Within PET-OMat-S (machine-learned potential), Nb4Sn3 [I4/mmm] (remark: without LO-TO splitting) is found to have a highest Γ-point phonon frequency of 211 cm⁻¹.
Within PET-OMat-S (machine-learned potential), Co2FePt [I-4m2] (remark: without LO-TO splitting) is found to have a highest Γ-point phonon frequency of 230 cm⁻¹.